First-principles data

Calculations on an O atom (bonded to Mo; accepting an H bond from O) of intact adsorbed MoO2Cl2 on hydroxyl-covered monoclinic ZrO2(-111) with a bridging OH density of 4.5 × 10¹⁴ cm⁻² (areal coverage of 0.75 per square nanometer) with r2SCAN+rVV10 (remark: a bond of the surface opens) yield a d(O–Mo) of 1.70 angstrom, a H-bond distance as acceptor, measured to the H on the donor O of 1.90 angstrom and a vertical position with respect to the top non-H surface atom prior to adsorption of 1.2 angstrom.
Calculations on the O self-interstitial (O_i) in alpha-Al2O3 in R-3c, no. 167 (charge +2, spin 1, about C1 symmetry, nucleus: Al with 6 O at 1.77 to 1.94 Å, 1.87 Å from the atom with the most spin) with PBEsol on HSE06 geometries (remark: a lower, rearranged state exists; the ground state is unsure; the sign means little, as η is near 1) yield a ²⁷Al quadrupolar coupling constant of 4.90 MHz.
Calculations on the reaction dmap* → CH3N(CH3)CHCH(CH3)O* + H* on Ni/Si-terminated NiSi(111) (dmap: 1-dimethylamino-2-propoxide) with RPBE//rev-vdW-DF2 yield an energy barrier for the surface reaction from the adsorbed initial state of 1.55 eV.
Calculations on the reaction Hf(N(CH3)2)2N* + H* → Hf(N(CH3)2)N* + HN(CH3)2* on Hf/N-terminated HfN(100) with harmonic transition-state theory on rev-vdW-DF2 (remark: this method missed its lab check on barriers; the program warned about an electronic state; the saddle is only one stage's, and another may be higher; a much lower path may exist; DFT didn't follow the whole path) yield a log₁₀(k_1/s⁻¹), forward step, per site with θ = 1 for each adsorbed reactant, T = 200 °C of -12.9, a log₁₀(k_1/s⁻¹), forward step, per site with θ = 1 for each adsorbed reactant, T = 300 °C of -8.3, a log₁₀(k_1/s⁻¹), forward step, per site with θ = 1 for each adsorbed reactant, T = 400 °C of -5.2 and a log10 of the reverse reaction rate per site in s⁻¹ at unit coverages and 300 °C of 5.7.
With r2SCAN+rVV10, we obtain for a polar tetragonal (P4mm) KNbO3(001) slab between the (001) faces of two short-circuited palladium electrodes (single-domain slab of 16 cation layers, bottom plane NbO2, top plane KO, fcc Pd constrained to the slab's in-plane lattice, abrupt contacts, initially downward polarization spontaneously reversed to upward) (remark: not checked against measurements; carriers spilled into the film in r2SCAN+rVV10, so barriers and fields reflect a pinned band edge, not the interface) an out-of-plane electric field E_film (negative if opposed to the polarization P) of 1.6 MV/cm.
Calculations on interstitial Cl in amorphous In-Ga-Zn-O with an In:Ga:Zn atomic ratio of 2:1:1 (at a site where it rests at charge -1 as a chloride ion, with Cl bonded to In at 2.62 Å, In at 2.65 Å, In at 2.77 Å, In at 2.96 Å, In at 2.97 Å, Fermi level at the conduction band minimum, against ½Cl2) with HISS (remark: a learned potential made the glass; not checked against measurements; one site in one model) yield a formation energy in charge state -1 of -0.66 eV.
Calculations on a free-standing 0.76 nm diameter [100] nanowire of Si1 Ti1 in Pnma, no. 62 (modeled as a periodic Ti10Si10 cell of 20 atoms) with RPBE on rescaled r2SCAN geometries (remark: functionals differ widely on its moments) yield a maximum atomic magnetic moment of 0.48 μB, an algebraically smallest magnetic moment on any atom (largest moment defined as positive) of -0.04 μB and a sum of local magnetic moments per 20-atom cell of 1.73 μB.
Calculations on interstitial O in amorphous In-Ga-Zn-O with an In:Ga:Zn atomic ratio of 5:1:3 (at a site where it rests at charge 0 as a peroxide ion, with O bonded to Ga at 1.87 Å, In at 2.20 Å, and O bonded to Zn at 1.98 Å, Zn at 2.07 Å, Fermi level at the conduction band minimum, against ½O2) with r²SCAN (remark: a learned potential made the glass; not checked against measurements, and a related check on crystals missed; a single hole may be bound too weakly; one site in one model) yield a formation energy in charge state -1 of 0.55 eV.
With ωB97M(2)//PBE0-D3(BJ), we obtain for the gas-phase reaction LaEt3 + H2O → LaEt2(OH) + C2H6 (remark: not checked against measurements; the reactants first form a complex; the barrier from the reactants' complex may be much higher) a ΔH^‡ at 298 K for one step, referenced to isolated reactants of -64.1 kJ mol⁻¹.
With ωB97M-V//r2SCAN+rVV10, we obtain for the reaction [C4H7O2]* + HfCl4 → Cl* + [C4H7O2]HfCl3 at a full inhibitor layer of butanoic acid (bound by nPrCOOH + OH* → C4H7O2* + H2O; 3.4 per nm²), less one molecule per cell, on a-SiO2 (4.1 OH/nm²) (supercell area of 1.45 nm²) (remark: not checked against measurements; a higher saddle may lie on the way; an unconfirmed saddle; one patch of a glass that a learned potential made; the slab has a lower form) a TS energy relative to separated reactants of -0.04 eV and a reaction barrier from the adsorbed state of 1.93 eV.
Calculations on gaseous RuOF2⁺ (quartet, cation of: difluorooxoruthenium) with ωB97X-D3(BJ) (remark: a ground state's spin is unsure) yield a q_Hirshfeld(Ru) of 1.25 e, a q_Hirshfeld(O) of -0.05 e, a Hirshfeld net atomic charge on each fluorine of -0.10 e, a Hirshfeld spin population on the Ru atom of 2.14, a Hirshfeld spin population on the O atom of 0.48 and a Hirshfeld spin population per F atom of 0.19.
Calculations on interstitial K in zinc-blende AlAs in F-43m with DD-RSH-CAM + a hydrogenic model with r2SCAN's band mass (remark: a lower state may be missing; this method missed its lab check) yield a charge-state transition level (+/0) referenced to the VBM of 2.19 eV and a charge-state transition level (+/0) under the CBM of 0.04 eV.
With rev-vdW-DF2, we obtain for the surface reaction BN(ads) → B(ads) + N(ads) on Rh(211) (remark: not checked against measurements) a reaction energy E_rxn, non-interacting separate adsorbates of 0.01 eV.
With unimolecular rate theory on PBE0-D3(BJ), we obtain for gaseous Co(EtCp)2 (partial pressure 10 Pa in 100 Pa of N2) (remark: the same calculation in ωB97M-V missed its lab check on main-group rates; a ground state's spin is unsure) a log10 of an upper bound on the total one-step unimolecular decomposition rate in s⁻¹ at 100 °C of -20.3, a log10 of an upper bound on the total one-step unimolecular decomposition rate in s⁻¹ at 200 °C of -12.2, a log10 of an upper bound on the total one-step unimolecular decomposition rate in s⁻¹ at 300 °C of -7.0, a log10 of an upper bound on the total one-step unimolecular decomposition rate in s⁻¹ at 400 °C of -3.3 and a temperature at which the upper bound on the total single-step unimolecular decomposition rate constant reaches 0.01 s⁻¹ of 445 °C.
With a collision-limit estimate on r2SCAN-D4//PBE0-D3(BJ), we obtain for the gas-phase reaction TeMe(NCO) → TeMe + NCO (remark: not checked against measurements; spin-orbit coupling is treated only roughly) a log10 of the upper limit to the high-pressure-limit rate constant (s⁻¹) at 200 °C of -9.1, a log10 of the upper limit to the high-pressure-limit rate constant (s⁻¹) at 300 °C of -4.4 and a log10 of the upper limit to the high-pressure-limit rate constant (s⁻¹) at 400 °C of -1.2.
With optB88-vdW//rev-vdW-DF2, we obtain for Ni(tmeda)Cl2 adsorbed on Ni(111) (tmeda: tetramethylethylenediamine) (remark: the same calculation in rev-vdW-DF2 missed its lab check; some starts fell apart, so it may be short-lived) an energy of adsorption (negative = exothermic) of -2.35 eV and an energy of formation from Ni(s), CH4(g), NH3(g), HCl(g) and H2(g) of 2.53 eV.